Calculated properties

* bare, unpassivated (10-10) AlN, surface Al atom (bonded to H and 3 N; 0.1 Å below the adsorbate-free surface's top heavy atom) beside intact adsorbed SiH3(NMe2), surface coverage 1.08 nm⁻²: PBEsol ΔSCF on r²SCAN+rVV10 geometries (remark: its lab check passed, but had no case like this; at best metastable, as a reacted form is lower) core-level Al 2p3/2 binding-energy shift (relative to the substrate's own line) -0.15 eV